Simulation summary

Gd3Si5 on Si(110), with segregated F | r²SCAN with HSE06 band edges (remark: this method failed its lab check; 4f levels left out) | n-type barrier height 0.39 eV | p-type barrier height 0.73 eV
I-42d ZnSnAs2(110) on F-43m CuBr(110) | r²SCAN+rVV10 (remark: not checked against measurements) | VBO (ZnSnAs$_2$ relative to CuBr) -0.12 eV | CBO (ZnSnAs$_2$ relative to CuBr) -0.71 eV
NiGe–O-terminated diamond(100) interface | r2SCAN meta-GGA | interfacial energy σ -0.70 J m-2
HfB$_2$(11$\bar{2}$0)/NaInS$_2$(10$\bar{1}$4) | r²SCAN+rVV10 (remark: this method failed a lab check: work of separation) | work per unit area to separate the interface into two free surfaces 1.62 J m-2
MnP-type PtSi(210) covered by NiAl(110) | r²SCAN+rVV10 (remark: this method failed its lab check) | reversible work per unit area to separate the interface into two free surfaces 2.62 J m-2 | W$_{ad}$ (capped at 2γ_metal) 2.62 J m-2 | θ$_c$ 72 degrees
Ru$_2$Si(001)/NdPO$_4$(010) Schottky contact | r²SCAN+rVV10 with HSE06 band edges (remark: this method failed a lab check: a barrier's change between two metals on one substrate; 4f levels left out) | n-type barrier height 2.92 eV | p-type barrier height 4.59 eV
Nb$_5$N$_6$(0001)/OsAs$_2$(010) | r²SCAN+rVV10 | minimum distance across the interface d$_{min}$ 2.57 angstrom | interface dipole potential step ΔV -1.47 eV
Pnma Sr2Ge(001) on P41212 SiO2(101) | r²SCAN+rVV10 | minimum distance across the interface d$_{min}$ 2.40 angstrom | interface dipole potential step ΔV -3.06 eV